Computed values

Compound, Case, Theory, Remark, ¹⁷O NMR quadrupolar coupling parameter C_Q [MHz]
low-density non-crystalline InGaZnO4 (mass density 5.24 g/cm³), "O atom (bonded to 1 In, 1 Ga and 1 Zn; 3.20 Å from the defect) at an O vacancy (charge 0; the missing O was bonded to 1 Ga and 2 Zn; nearest metals Zn at 1.4 Å, Zn at 1.6 Å, Ga at 1.6 Å, Zn at 3.5 Å and Ga at 3.6 Å)", LAK on r²SCAN geometries, such values missed their lab check; a learned potential made the glass, 4.84